DFT results

We ran r2SCAN+rVV10 on a ferroelectric o-phase (Pca21) Hf₀.₅Zr₀.₅O₂ (111) layer between two grounded Ru (0001) contacts (6 cation planes thick, ordered alloy, hcp Ru strained to fit the film, abrupt single-domain model, polarization counted from cubic fluorite, with Mo in place of the metal of the electrode's first plane at its top interface, polarized toward the top interface, at the interface that the polarization points toward) (remark: not checked against measurements) and found that its N_contacts/A for Hf(film)–Mo(electrode) is 17.7 per nm², its minimum distance between Hf in the film and Mo in the electrode is 2.92 Å and its average Hf(film)–Mo(electrode) contact distance is 3.29 Å.